Ca4TiO5 in P1, no. 1 | r2SCAN+U | net spin moment 0.03 μB/atom
CeNb2Sb4 in Pbcm, no. 57 | r2SCAN+rVV10 | net spin moment 0.00 μB/atom